Simulation summary

Task: estimate the DFT-PBE result for zinc-blende gallium antimonide ((110) biaxial strain, ε = +0.8%) (remark: doubtful: the gap is so narrow that the bands may be crossed or inverted).
Answer: computed energy gap 0.11 eV
Experimentally, unstrained GaSb (cubic, F-43m) has a band gap of 0.72 eV (300 K).